r²SCAN+rVV10 predicts that the (100) surface of KNaLaNbO5 [P4/nmm] (11.5 Å film) has an electron affinity χ of 1.28 eV.
optPBE-vdW gives hexagonal ZnKSb(11-20) surface [P-6m2] (t_film = 11.2 Å) an electron affinity χ of 3.26 eV.
HSE06 predicts that a slab cut parallel to the (010) plane of LaPTe (thickness t ≈ 8 Å (ordered-cell indices), Se substitution at the outermost Te sites) has an electron affinity χ of 3.87 eV.
HSE06 predicts that tetragonal HfFe2F8(110) surface [I-42m] (t_film = 7.0 Å) has an electron affinity χ of 3.47 eV.
PBEsol gives monoclinic zinc tungsten oxide(001) surface [P2_1/c] (t_film = 10.3 Å) an electron affinity χ of 5.06 eV.
PBEsol predicts that orthorhombic Bi2CaO4(010) surface [Fdd2] (t_film = 6.0 Å) has an electron affinity χ of 2.86 eV.
r2SCAN gives orthorhombic Zn5S3Se2(100) surface [Imm2] (t_film = 3.9 Å) an electron affinity χ of 3.04 eV.
HSE06 predicts that monoclinic RuSeTe(100) surface [P2_1/c] (t_film = 12.3 Å) has an electron affinity χ of 3.70 eV.